DFT results

Compound, Symmetry, Case, Functional, Remark, Result
hexagonal La2O3, P-3m1, "F on O's site, on the 1a site with 6 La + 6 O neighbours at a mean 2.94 Å", HSE06 hybrid DFT, a lower state may be missing; a further charge may be stable; this method missed its lab check, highest stable charge 1 e
wurtzite Ga0.75Sc0.25N with O on 12.5% of the anion sites and compensating vacancies on 4.17% of the cation sites, -, "stress-free, one quasi-random Ga34Sc12N42O6 cell", DFT-LDA, not checked against measurements, lattice constant a 3.253 Å; lattice constant c 5.120 Å
near-interface Si dangling bond with three N back-bonds at Si3N4 on both polar faces of GaN, -, "1.0 Å into the amorphous Si3N4 from interface 2, the N face, (000-1), of GaN against Si3N4, total charge 0, reaction: Si• + HF → Si-F + H", RPBE + transition-state theory with a kT/h prefactor, "one path at one site in one model; the released atom ends up bonded, not free; not checked against measurements", log10 of the zero-point-corrected forward rate per second (at 125 °C) 9.8; log10 of the zero-point-corrected forward rate per second (at 400 °C) 11.3
gaseous In(allyl), -, name: (allyl)indium, ωB97M-V//ωB97X-D3(BJ), not checked against measurements, anion vertical detachment energy 0.32 eV
"thermal ALD of NiSi on Ni/Si-terminated NiSi(111) from Ni(PF3)4, then SiH4, then H2", -, "doses: 10 Pa for 2 s then 100 Pa for 10 s then 100 Pa for 10 s, with 5 s purges", a mean-field microkinetic model on rev-vdW-DF2 (worse than guessing on published processes), "this model missed its lab check; no growth of NiSi; that may be false, as this functional puts deposition too far uphill", net Ni growth per cycle (100 °C) 0.00 atoms/nm²; net Si growth per cycle (100 °C) 0.00 atoms/nm²; net Ni growth per cycle (200 °C) 0.00 atoms/nm²; net Si growth per cycle (200 °C) 0.00 atoms/nm²; net Ni growth per cycle (300 °C) 0.00 atoms/nm²; net Si growth per cycle (300 °C) 0.00 atoms/nm²
amorphous SiN:H network in which H makes up 20% of the atoms (Si44N62H26 cell), -, "reaction Si-N + NH3 → Si-NH2 + H-N of one molecule with one Si-N bond, for one representative 1.72 Å Si–N bond, attacked Si coordinated by 4 N, leaving N by 3 Si, at 123° and 147° to the breaking bond", rev-vdW-DF2 on r²SCAN+rVV10 geometries, the same calculation in r2SCAN+rVV10 missed its lab check on reaction energies; the glass is a bond-switching model; other bonds change too; the attacked bond doesn't fully break, "reaction energy (from the free gas and the empty glass, negative if favourable) 2.94 eV"
"H-terminated Si(100)-(2×1), one H per dimer atom", -, "etch step (*Si)2(*SiH)SiF + HF(g) + NH3(g) → (*Si)(*SiH)SiF2 + *SiH + NH3(g) (HF breaking the Si-Si back bond, with NH3 as the proton's relay), cell area 1.18 nm²", ωB97M-V//r²SCAN+rVV10, not checked against measurements, "co-adsorption energy of both molecules before reaction (negative if bound) -0.99 eV; reaction energy (from the separated reactants to the separated products) -0.89 eV; reaction energy (from the separated reactants to the adsorbed products, before desorption) -1.22 eV; desorption energy of the gaseous product 0.33 eV"
reaction cyclo[CCCHCHCH]* → CCHCHCHC* on Si-terminated ZrSi2(021) (axes c < a < b), -, -, harmonic transition-state theory on optB88-vdW//rev-vdW-DF2, the same calculation in rev-vdW-DF2 missed its lab check on barriers; the saddle has no imaginary mode on a rigid slab, log10 of the forward rate constant in s⁻¹ (200 °C) 2.0; log10 of the forward rate constant in s⁻¹ (300 °C) 3.9; log10 of the forward rate constant in s⁻¹ (400 °C) 5.3; log10 of the backward rate constant in s⁻¹ (300 °C) 10.0
carbon, #227, "under equibiaxial tensile strain in the (100) plane, relaxed along the normal", DFT (PBEsol), -, mean in-plane true stress (at 0.8% biaxial strain) 9.12 GPa; mean in-plane true stress (at 2% biaxial strain) 21.8 GPa; mean in-plane true stress (at 4% biaxial strain) 40.5 GPa; mean in-plane true stress (at 6% biaxial strain) 56.4 GPa; mean in-plane true stress (at 8% biaxial strain) 69.9 GPa; mean in-plane true stress (at 10% biaxial strain) 81.1 GPa
Ru(0001) with 1.0 F per nm² on its terrace, -, "etch step *RuF3 + *F → RuF4(g) (the Ru is an adatom, and takes F from the terrace), 1.01 nm² cell", transition-state theory on rev-vdW-DF2//r²SCAN+rVV10, not checked against measurements; a higher saddle may lie on the way; a structure isn't fully relaxed; the products lie above the transition state, log10 of the rate constant of crossing the barrier in s⁻¹ (25 °C) 1.7; log10 of the rate constant of crossing the barrier in s⁻¹ (250 °C) 6.4; log10 of the rate constant of crossing the barrier in s⁻¹ (600 °C) 8.8
monoclinic (P21/c) Hf0.5Zr0.5O2 with La on 12.5% of the cation sites and Ta on 12.5% of the cation sites, -, "stress-free, one quasi-random Hf12Zr12La4Ta4O64 cell", r²SCAN+rVV10, -, mean Bader charge of La 2.13 e; mean Bader charge of Hf 2.72 e; mean Bader charge of Zr 2.68 e; mean Bader charge of Ta 3.02 e; mean Bader charge of O -1.33 e
D8m pentavanadium trisilicide, -, cell and coordinates from the r²SCAN meta-GGA, LAK + Boltzmann transport with a constant relaxation time, the same calculation in r2SCAN missed its lab check on Hall coefficients for a constant mean free path; the mean Hall coefficient's sign depends on the scattering that is assumed, ordinary weak-field Hall coefficient at 295 K (negative if electron-like) (field along a) 0.886 ×10⁻¹⁰ m³/C; ordinary weak-field Hall coefficient at 295 K (negative if electron-like) (field along c) -2.37 ×10⁻¹⁰ m³/C; ordinary weak-field Hall coefficient at 295 K (negative if electron-like) (averaged over directions) -0.199 ×10⁻¹⁰ m³/C
the gas-phase reaction cyclo[C(CH2CH3)(SiI3)CHCHCHCH] → EtCp + SiI3, -, -, ωB97M-V//PBE0-D3(BJ), not checked against measurements, reaction enthalpy at 298 K 271.3 kJ/mol
gas-phase electron-impact dissociative ionization (AlH3)2 + e⁻ → AlH3⁺ + AlH3 + 2e⁻, -, -, PBE0-D3(BJ)//ωB97X-D3(BJ), not checked against measurements, thermochemical threshold energy at 0 K 11.76 eV
Si–O bond cleavage in Si(OSiH3)(OH)2-OSiH3 (SiO2 cluster model) by HF with acetic acid in aqueous solution, -, "3 extra explicit H2O, [preassociated etchant] = 1 M, associative mechanism", ωB97M-V/SMD//B3LYP-D4, this method missed its lab check, electronic energy of the reactant complex relative to the separated reactants -48.2 kJ/mol; electronic energy of the first transition state relative to the separated reactants (Si-F forms) -25.7 kJ/mol; electronic energy of the first intermediate relative to the separated reactants (adduct) -45.6 kJ/mol; electronic energy of the second transition state relative to the separated reactants (H transfer) -31.0 kJ/mol; electronic energy of the second intermediate relative to the separated reactants (adduct) -32.9 kJ/mol; electronic energy of the third transition state relative to the separated reactants (Si-O breaks) -29.1 kJ/mol
F⁻-induced Si-O bond rupture with NH4⁺ present in the Si(OH)3-OSi(OH)3 cluster model of SiO2 in aqueous media, -, "3 extra explicit H2O, [preassociated etchant] = 1 M, associative mechanism", PBE0-D3(BJ)/SMD//B3LYP-D4, this method missed its lab check, "Gibbs energy of the reactant complex relative to the separated reactants (25 °C) -9.2 kJ/mol; Gibbs energy of the first transition state relative to the separated reactants (Si-F forms, 25 °C) 29.3 kJ/mol; Gibbs energy of the intermediate relative to the separated reactants (adduct, 25 °C) 11.6 kJ/mol; Gibbs energy of the second transition state relative to the separated reactants (Si-O breaks, 25 °C) 48.0 kJ/mol; Gibbs energy of the product complex relative to the separated reactants (25 °C) 13.2 kJ/mol"
Cl2/m-HfO2(-111) (clean surface), -, "molecular adsorption, coverage 0.76 nm⁻²", ωB97M-V//r²SCAN+rVV10, "not checked against measurements; at best metastable, as a reacted form is lower in r2SCAN+rVV10", adsorption energy (negative if bound) -0.51 eV
bare anatase TiO2(101) surface, -, "etch step CH3Cl(g) → CH3 (on 1 O) + Cl (on 1 Ti) (CH3Cl breaking its C-Cl bond), cell area 1.16 nm²", RPBE//r²SCAN+rVV10, not checked against measurements, activation barrier (from the adsorbed state) 1.78 eV; transition-state energy (relative to the separated reactants) 1.83 eV; reverse barrier 1.75 eV; overall barrier (largest rise from any state to a later one) 1.83 eV
"initially bare InP(110), after adsorbing 4.1 H per nm²", -, "reaction 1/2 H2(g) → H(surface), 1.47 nm² cell", (RPA+rSE)@PBEsol//r²SCAN+rVV10, r2SCAN+rVV10 missed its lab check on metals, mean reaction energy (from zero up to this coverage) -0.15 eV
P42/nmc tetragonal modification of ZrO2, -, "in-plane lattice fixed to the polar phase's (011) plane at +1% biaxial strain, most stable orientation of this phase", DFT (PBEsol), the same calculation in r2SCAN+rVV10 missed its lab check; functionals disagree widely, "mean static permittivity (at fixed strain) 86.5; static permittivity normal to the film (at fixed strain, with its fourfold axis in the film's plane) 66.0; lowest principal static permittivity (at fixed strain) 18.6; middle principal static permittivity (at fixed strain) 66.0; highest principal static permittivity (at fixed strain) 174.9"
reaction Cu(acac)* → Cu* + acac* on Cu(111), -, acac: acetylacetonate, harmonic transition-state theory on RPBE//rev-vdW-DF2, -, "log10 of the forward rate constant in s⁻¹ (200 °C) 1.3; log10 of the forward rate constant in s⁻¹ (300 °C) 3.3; log10 of the forward rate constant in s⁻¹ (400 °C) 4.7; log10 of the backward rate constant in s⁻¹ (300 °C, per site at unit coverages) 11.4"
the aqueous cleavage of the Y-O bond of Y(OH)F(H2O)-OY(OH)2(H2O) (a cluster model of Y2O3) by HF with H3O⁺, -, "3 further explicit waters, etchant at 1 mol/L, its parts already together, a path on which the metal first binds the new group", LC-ωPBE-D3(BJ)/SMD//B3LYP-D4, "this method missed its lab check; rough, as its top isn't a saddle; the metal has fewer neighbors than in many solids, so may react far more easily than its film; the metal may hold too few waters; ωB97M-V's barriers on metals are below measured ones; forms with a further bridge, which can be much lower, were left out", "Gibbs energy barrier at 25 °C (largest rise from the reactants or any minimum reached first) 48.1 kJ/mol; log10 of the Eyring rate per bond in s⁻¹ (25 °C, 1 mol/L of preassociated etchant) 4.4"
amorphous Ta2O5 with 4.7 OH per nm², -, "reaction O-H* + AlMe2Cl → O-AlMeCl* + CH4 (first ligand exchange), 1.27 nm² cell", HSE06-D3(BJ)//r²SCAN+rVV10, r2SCAN+rVV10 missed its lab check on barriers; one patch of a glass that a learned potential made; other bonds change too, activation barrier (from the adsorbed state) 0.74 eV
surface step AlH2(N(CH3)3)* → AlH2* + N(CH3)3* on the Al/Sc-terminated Al3Sc(111) surface, -, -, r²SCAN+rVV10//rev-vdW-DF2, this method puts whole depositions too far uphill, reaction energy (each species adsorbed separately) 0.08 eV
F at the Σ7 (321)[-111] symmetric tilt grain boundary in bcc Mo, -, one solute atom per 0.93 nm², RPBE, only its sign in r2SCAN was checked against measurements, Rice-Wang change in the work of separation per solute atom (negative if embrittling) (solute at its most stable site on either fracture surface) -3.43 eV
La3Tl5, #63, "relaxed using the r2SCAN functional, b the shortest axis and c the longest", HSE06 + Boltzmann transport with a constant mean free path, the same calculation in r2SCAN missed its lab check, ordinary weak-field Hall coefficient at 295 K (negative if electron-like) (field along a) -5.88 ×10⁻¹⁰ m³/C; ordinary weak-field Hall coefficient at 295 K (negative if electron-like) (field along b) -2.24 ×10⁻¹⁰ m³/C; ordinary weak-field Hall coefficient at 295 K (negative if electron-like) (field along c) -0.727 ×10⁻¹⁰ m³/C; ordinary weak-field Hall coefficient at 295 K (negative if electron-like) (averaged over directions) -2.95 ×10⁻¹⁰ m³/C
non-crystalline Ga2O3, -, "Ga atom (neighbours O at 1.87, 1.93, 1.96, 1.96 and 2.19 Å; nearest metal Ga at 2.96 Å; 4.47 Å from the defect) at an O vacancy holding two H (charge +1; as one H on metal and a hydroxyl; the missing O was bonded to 3 Ga; nearest metals Ga at 1.9 Å, Ga at 1.9 Å, Ga at 2.5 Å, Ga at 3.3 Å and Ga at 3.5 Å)", LAK on r²SCAN geometries, not checked against measurements; a learned potential made the glass; the isotropic part lacks core polarization; this form is never the stable one in HSE06, isotropic ⁶⁹Ga hyperfine coupling 79.6 MHz; principal ⁶⁹Ga hyperfine value (smallest in size) 78.0 MHz; principal ⁶⁹Ga hyperfine value (middle in size) 78.4 MHz; principal ⁶⁹Ga hyperfine value (largest in size) 82.3 MHz
wurtzite-structure GaN with 8.33% of its cation sites occupied by B, -, "(0001)-oriented film at -2% biaxial strain, single Ga44B4N48 special quasirandom structure", r²SCAN+rVV10, -, mean Born effective charge of Ga (perpendicular to c) 2.60 e; mean Born effective charge of Ga (along c) 2.75 e; mean Born effective charge of B (perpendicular to c) 2.34 e; mean Born effective charge of B (along c) 2.49 e; mean Born effective charge of N (perpendicular to c) -2.57 e; mean Born effective charge of N (along c) -2.73 e
bixbyite In2O3, Ia-3, "Zn on In's site, charge 0, spin 1/2, on the In site with 6 O at a mean 2.19 Å, about C2 symmetry, nucleus: In with 6 O at 2.12 to 2.42 Å, 2.42 Å from the atom with the most spin, mean of 2 alike", HSE06 hybrid DFT, "a lower, rearranged state exists; the isotropic part lacks core polarization", isotropic ¹¹⁵In hyperfine coupling a -161 MHz; axial ¹¹⁵In hyperfine coupling b (A∥ = a + 2b) 1.99 MHz
pseudomorphic Ir on Zr(0001), -, -, DFT (PBEsol), the same calculation in r2SCAN+rVV10 missed its lab check on wetting, "energy per atom to add monolayer 1 from the unstrained bulk metal (negative if it wets) -0.10 eV; energy per atom to add monolayer 2 from the unstrained bulk metal 1.84 eV; energy per atom to add monolayer 3 from the unstrained bulk metal 0.75 eV; change in surface energy from the first monolayer, against the bulk metal -0.18 J/m²; binding energy per atom of the first monolayer against free atoms (positive if bound) 8.48 eV; energy per atom to bury the first monolayer under the substrate's top layer -0.55 eV"
ion-pair production in the gas phase (e + CHI3 → CHI2⁺ + I⁻ + e), -, -, B2GP-PLYP-D3(BJ)//ωB97X-D3(BJ), not checked against measurements, thermochemical threshold energy at 0 K 6.70 eV
gaseous Fe(C2Me2)(CO)3⁺, -, "quartet, cation of: (2-butyne)tricarbonyliron", ωB97X-D3(BJ), a ground state's spin is unsure, zero-point energy 2.954 eV